DFT results

triclinic C₁₂H₂₂Er₂O₂₃ (space group P1) | r2SCAN+rVV10 shifted to the HSE06 gap (remark: 4f levels left out) | onset of direct absorption at 1 per μm 6.49 eV | computed onset above band gap 0.08 eV | onset of direct absorption at 10 per μm 7.30 eV | direct absorption at 589 nm 0.00 per μm | efficiency of an ideal solar cell 0.5 μm thick by direct absorption 0.0 %
hexagonal barium dichloride (space group P6̄2m) | r2SCAN+rVV10 shifted to the HSE06 gap | onset of direct absorption at 1 per μm 6.63 eV | computed onset above band gap 0.79 eV | onset of direct absorption at 10 per μm 7.34 eV | direct absorption at 589 nm 0.00 per μm | efficiency of an ideal solar cell 0.5 μm thick by direct absorption 0.0 %
orthorhombic Cs₂CuNbS₄ (space group Fddd) | r2SCAN+rVV10 shifted to the HSE06 gap | onset of direct absorption at 1 per μm 3.05 eV | computed onset above band gap 0.39 eV | onset of direct absorption at 10 per μm 3.38 eV | direct absorption at 589 nm 0.00 per μm | efficiency of an ideal solar cell 0.5 μm thick by direct absorption 3.4 %
monoclinic ClNd₃O₈Si₂ (space group C2/c) | r2SCAN shifted to the HSE06 gap (remark: 4f levels left out) | onset of direct absorption at 1 per μm 7.15 eV | computed onset above band gap 0.30 eV | onset of direct absorption at 10 per μm 7.46 eV | direct absorption at 589 nm 0.00 per μm | efficiency of an ideal solar cell 0.5 μm thick by direct absorption 0.0 %
triclinic C₁₆H₁₁ClO₂ (space group P1̄) | r2SCAN+rVV10 shifted to the HSE06 gap | onset of direct absorption at 1 per μm 3.62 eV | computed onset above band gap 0.03 eV | onset of direct absorption at 10 per μm 3.68 eV | direct absorption at 589 nm 0.00 per μm | efficiency of an ideal solar cell 0.5 μm thick by direct absorption 0.8 %
triclinic BaRe₂O₈·H₂O (space group P1̄) | r2SCAN shifted to the HSE06 gap | onset of direct absorption at 1 per μm 5.66 eV | computed onset above band gap 0.05 eV | onset of direct absorption at 10 per μm 5.79 eV | direct absorption at 589 nm 0.00 per μm | efficiency of an ideal solar cell 0.5 μm thick by direct absorption 0.0 %
triclinic C₁₃H₈N₂O₅ (space group P1̄) | r2SCAN+rVV10 shifted to the HSE06 gap | onset of direct absorption at 1 per μm 3.79 eV | computed onset above band gap 0.02 eV | onset of direct absorption at 10 per μm 4.26 eV | direct absorption at 589 nm 0.00 per μm | efficiency of an ideal solar cell 0.5 μm thick by direct absorption 0.3 %
monoclinic C₄CoO₄Rb (space group C2/c) | r2SCAN shifted to the HSE06 gap | onset of direct absorption at 1 per μm 5.12 eV | computed onset above band gap 0.01 eV | onset of direct absorption at 10 per μm 5.18 eV | direct absorption at 589 nm 0.00 per μm | efficiency of an ideal solar cell 0.5 μm thick by direct absorption 0.0 %
monoclinic C₁₀H₈O₂ (space group P2₁) | r2SCAN+rVV10 shifted to the HSE06 gap | onset of direct absorption at 1 per μm 3.86 eV | computed onset above band gap 0.17 eV | onset of direct absorption at 10 per μm 3.96 eV | direct absorption at 589 nm 0.00 per μm | efficiency of an ideal solar cell 0.5 μm thick by direct absorption 0.1 %
C5H16Cl2O9P2Zn (space group P-1) | r2SCAN+rVV10 shifted to the HSE06 gap | onset of direct absorption at 1 per μm 6.54 eV | computed onset above band gap 0.29 eV | onset of direct absorption at 10 per μm 7.24 eV | direct absorption at 589 nm 0.00 per μm | efficiency of an ideal solar cell 0.5 μm thick by direct absorption 0.0 %
triclinic CrMgO₇P₂ (space group P1̄) | r2SCAN+U shifted to the HSE06 gap | onset of direct absorption at 1 per μm 4.85 eV | computed onset above band gap 0.55 eV | onset of direct absorption at 10 per μm 7.76 eV | direct absorption at 589 nm 0.00 per μm | efficiency of an ideal solar cell 0.5 μm thick by direct absorption 0.0 %
orthorhombic CoCs₂O₄Zn (space group Fddd) | r2SCAN+U shifted to the HSE06 gap | onset of direct absorption at 1 per μm 3.06 eV | computed onset above band gap 0.07 eV | onset of direct absorption at 10 per μm 3.39 eV | direct absorption at 589 nm 0.00 per μm | efficiency of an ideal solar cell 0.5 μm thick by direct absorption 3.6 %
K2NaZn2H5C4O14 (space group P21/c) | r2SCAN+rVV10 shifted to the HSE06 gap | onset of direct absorption at 1 per μm 7.23 eV | computed onset above band gap 0.83 eV | onset of direct absorption at 10 per μm 7.93 eV | direct absorption at 589 nm 0.00 per μm | efficiency of an ideal solar cell 0.5 μm thick by direct absorption 0.0 %
monoclinic Ba₅O₁₁Sb₂ (space group C2/c) | r2SCAN shifted to the HSE06 gap | onset of direct absorption at 1 per μm 5.28 eV | computed onset above band gap 0.68 eV | onset of direct absorption at 10 per μm 6.13 eV | direct absorption at 589 nm 0.00 per μm | efficiency of an ideal solar cell 0.5 μm thick by direct absorption 0.0 %
C4H8N2O6U (space group C2/c) | r2SCAN+rVV10 shifted to the HSE06 gap | onset of direct absorption at 1 per μm 3.17 eV | computed onset above band gap 0.00 eV | onset of direct absorption at 10 per μm 3.27 eV | direct absorption at 589 nm 0.00 per μm | efficiency of an ideal solar cell 0.5 μm thick by direct absorption 2.9 %
triclinic F₁₂FeSb₂ (space group P1̄) | r2SCAN+U+rVV10 shifted to the HSE06 gap | onset of direct absorption at 1 per μm 4.06 eV | computed onset above band gap 1.15 eV | onset of direct absorption at 10 per μm 6.22 eV | direct absorption at 589 nm 0.00 per μm | efficiency of an ideal solar cell 0.5 μm thick by direct absorption 0.4 %
Na2Pb(SeO4)2 (space group R-3m) | r2SCAN shifted to the HSE06 gap with spin–orbit coupling | onset of direct absorption at 1 per μm 5.47 eV | computed onset above band gap 0.68 eV | onset of direct absorption at 10 per μm 5.47 eV | direct absorption at 589 nm 0.00 per μm | efficiency of an ideal solar cell 0.5 μm thick by direct absorption 0.0 %
monoclinic Ce₂NdRb₃Se₆ (space group C2/m) | r2SCAN+rVV10 shifted to the HSE06 gap (remark: 4f levels left out) | onset of direct absorption at 1 per μm 3.22 eV | computed onset above band gap 0.31 eV | onset of direct absorption at 10 per μm 5.05 eV | direct absorption at 589 nm 0.00 per μm | efficiency of an ideal solar cell 0.5 μm thick by direct absorption 1.6 %
C13H14N6O6 (space group P-1) | r2SCAN+rVV10 shifted to the HSE06 gap | onset of direct absorption at 1 per μm 4.14 eV | computed onset above band gap 0.02 eV | onset of direct absorption at 10 per μm 4.57 eV | direct absorption at 589 nm 0.00 per μm | efficiency of an ideal solar cell 0.5 μm thick by direct absorption 0.0 %
CdCl2-type nickel dichloride | r2SCAN+U+rVV10 shifted to the HSE06 gap | onset of direct absorption at 1 per μm 4.56 eV | computed onset above band gap 0.32 eV | onset of direct absorption at 10 per μm 4.77 eV | direct absorption at 589 nm 0.00 per μm | efficiency of an ideal solar cell 0.5 μm thick by direct absorption 0.0 %
rhombohedral Cl₆CsRb₂Tl (space group R3̄) | r2SCAN+rVV10 shifted to the HSE06 gap | onset of direct absorption at 1 per μm 4.09 eV | computed onset above band gap 0.15 eV | onset of direct absorption at 10 per μm 4.19 eV | direct absorption at 589 nm 0.00 per μm | efficiency of an ideal solar cell 0.5 μm thick by direct absorption 0.0 %
monoclinic lanthanum monosilicate (space group C2/c) | r2SCAN shifted to the HSE06 gap | onset of direct absorption at 1 per μm 6.47 eV | computed onset above band gap 0.19 eV | onset of direct absorption at 10 per μm 6.86 eV | direct absorption at 589 nm 0.00 per μm | efficiency of an ideal solar cell 0.5 μm thick by direct absorption 0.0 %
CuAu-ordered Ga₀.₅Al₀.₅N | r2SCAN shifted to the HSE06 gap | onset of direct absorption at 1 per μm 4.19 eV | computed onset above band gap 0.02 eV | onset of direct absorption at 10 per μm 5.01 eV | direct absorption at 589 nm 0.00 per μm | efficiency of an ideal solar cell 0.5 μm thick by direct absorption 0.0 %
tetragonal ordered Rb₀.₂K₀.₈I (space group I4/mmm) | r2SCAN+rVV10 shifted to the HSE06 gap | onset of direct absorption at 1 per μm 5.00 eV | computed onset above band gap 0.01 eV | onset of direct absorption at 10 per μm 5.81 eV | direct absorption at 589 nm 0.00 per μm | efficiency of an ideal solar cell 0.5 μm thick by direct absorption 0.0 %
orthorhombic C₂H₆Br₃InSe (space group Pnma) | r2SCAN+rVV10 shifted to the HSE06 gap | onset of direct absorption at 1 per μm 4.29 eV | computed onset above band gap 0.01 eV | onset of direct absorption at 10 per μm 4.48 eV | direct absorption at 589 nm 0.00 per μm | efficiency of an ideal solar cell 0.5 μm thick by direct absorption 0.0 %
monoclinic B₂Cs₄S₅ (space group Cm) | r2SCAN+rVV10 shifted to the HSE06 gap | onset of direct absorption at 1 per μm 3.61 eV | computed onset above band gap 0.86 eV | onset of direct absorption at 10 per μm 4.21 eV | direct absorption at 589 nm 0.00 per μm | efficiency of an ideal solar cell 0.5 μm thick by direct absorption 1.7 %
triclinic C₆H₁₂N₂O₇Te (space group P1̄) | r2SCAN+rVV10 shifted to the HSE06 gap | onset of direct absorption at 1 per μm 4.49 eV | computed onset above band gap 0.25 eV | onset of direct absorption at 10 per μm 4.93 eV | direct absorption at 589 nm 0.00 per μm | efficiency of an ideal solar cell 0.5 μm thick by direct absorption 0.0 %
orthorhombic F₅H₈N₂V (space group Pnma) | r2SCAN+U+rVV10 shifted to the HSE06 gap | onset of direct absorption at 1 per μm 6.28 eV | computed onset above band gap 2.49 eV | onset of direct absorption at 10 per μm 7.49 eV | direct absorption at 589 nm 0.00 per μm | efficiency of an ideal solar cell 0.5 μm thick by direct absorption 0.0 %
CsRb2Ba2Br7 (space group Imm2) | r2SCAN+rVV10 shifted to the HSE06 gap | onset of direct absorption at 1 per μm 5.53 eV | computed onset above band gap 0.21 eV | onset of direct absorption at 10 per μm 6.25 eV | direct absorption at 589 nm 0.00 per μm | efficiency of an ideal solar cell 0.5 μm thick by direct absorption 0.0 %
monoclinic O₄TaV (space group P2/c) | r2SCAN+U shifted to the HSE06 gap | onset of direct absorption at 1 per μm 3.13 eV | computed onset above band gap 0.12 eV | onset of direct absorption at 10 per μm 4.75 eV | direct absorption at 589 nm 0.00 per μm | efficiency of an ideal solar cell 0.5 μm thick by direct absorption 2.6 %
SrNi2(PO4)2·2H2O (space group C2/m) | r2SCAN+U shifted to the HSE06 gap | onset of direct absorption at 1 per μm 5.77 eV | computed onset above band gap 0.21 eV | onset of direct absorption at 10 per μm 6.39 eV | direct absorption at 589 nm 0.00 per μm | efficiency of an ideal solar cell 0.5 μm thick by direct absorption 0.0 %
C4H9NaO7 (space group P-1) | r2SCAN+rVV10 shifted to the HSE06 gap | onset of direct absorption at 1 per μm 4.72 eV | computed onset above band gap 0.22 eV | onset of direct absorption at 10 per μm 4.92 eV | direct absorption at 589 nm 0.00 per μm | efficiency of an ideal solar cell 0.5 μm thick by direct absorption 0.0 %